HSE predicts that ordered Mg<sub>1.5</sub>Zn<sub>1.5</sub>As<sub>2</sub> (P3m1) has a theoretical band-gap energy of 0.89 eV.
r²SCAN gives Ti4H3 (P-43m) a theoretical band-gap energy of 0.00 eV.
HSE predicts that Y<sub>2</sub>O<sub>2</sub>CN<sub>2</sub> (P-3m1) has a theoretical band-gap energy of 5.20 eV.
HSEsol predicts that Ba3SiTeS4 (Pnma) has a theoretical band-gap energy of 3.23 eV.
HSE gives LuOF (Pnma) a theoretical band-gap energy of 7.38 eV.
HSE predicts that Na<sub>2</sub>PbC<sub>2</sub>O<sub>6</sub> (R-3) has a theoretical band-gap energy of 4.72 eV.
rev-vdW-DF2 gives BrCl<sub>6</sub>I (P1) a theoretical band-gap energy of 1.51 eV.
HSE gives Y<sub>2</sub>GeI<sub>2</sub> (P-3m1) a theoretical band-gap energy of 0.52 eV.